First-principles data

RPBE run on cubic BaSnO3, neutral point defect V_Ba, 40-atom supercell, referenced to the pure elements (remark: doubtful: it includes the strain energy of another functional's geometry) finished: defect formation energy = 7.8 eV
PET-OMat-S (machine-learned potential) run on monoclinic Ge2Si3 (Cm, No. 8), neutral point defect Si_Ge (next to 4 Ge), Si-rich environment, 30 atoms per supercell finished: defect formation energy = 0.1 eV
SCAN run on YNbO4 (P21), neutral O vacancy (site 1 of 4), 24-atom cell, from the pure elements (remark: doubtful: it includes the strain energy of another functional's geometry) finished: defect formation energy = 5.8 eV
PBE+D3(BJ) run on trigonal Mo4S4SeTe3 (P3m1, No. 156), neutral point defect V_Te (site 2 of 3), 36-atom supercell, referenced to the pure elements finished: defect formation energy = 1.9 eV